Simulation summary

r2SCAN run on rhombohedral Hf2NZn (R-3m, no. 166) finished: mass density = 11.85 g/cm^3, mean nearest-neighbour distance = 2.391 Å, lattice parameter along the a axis = 3.206 Å, c = 20.62 Å, average bond length from Hf to its 3 closest atoms = 2.233 Å